{"compound": "Cd₂Hg₃ZnTe₆", "space_group": "#156", "system": "ordering with P3m1 symmetry, 40% of pairs unlike", "method": "rSCAN", "remark": "doubtful: it includes the strain energy of another functional's geometry", "total energy minus that of the P3m1 configuration in which 20% of pairs are unlike [meV per atom]": 0.935}
{"compound": "InGaSc₂N₄", "space_group": "#156", "system": "ordering with P3m1 symmetry, 40% of pairs unlike", "method": "rSCAN", "remark": "doubtful: it includes the strain energy of another functional's geometry", "total energy minus that of the P3m1 configuration in which 20% of pairs are unlike [meV per atom]": 3.181}
{"compound": "Zn₄S₂SeTe", "space_group": "#156", "system": "ordering with P3m1 symmetry, 30% of pairs unlike", "method": "DFT-LDA", "remark": "doubtful: it includes the strain energy of another functional's geometry", "total energy minus that of the P3m1 configuration in which 20% of pairs are unlike [meV per atom]": -0.036}
{"compound": "Cd4SSeTe2", "space_group": "P3m1", "system": "P3m1 order with 30% unlike pairs", "method": "GGA-PBE", "total energy minus that of the P3m1 configuration in which 20% of pairs are unlike [meV per atom]": 1.123}
{"compound": "In₂GaAlP₄", "space_group": "#156", "system": "ordering with P3m1 symmetry, 30% of pairs unlike", "method": "PET-OMAD-S (machine-learned potential)", "total energy minus that of the P3m1 configuration in which 20% of pairs are unlike [meV per atom]": -0.855}
{"compound": "Hg₄S₂SeTe", "space_group": "#156", "system": "ordering with P3m1 symmetry, 30% of pairs unlike", "method": "PET-OMat-S+D3(BJ) (machine-learned potential)", "total energy minus that of the P3m1 configuration in which 20% of pairs are unlike [meV per atom]": -0.788}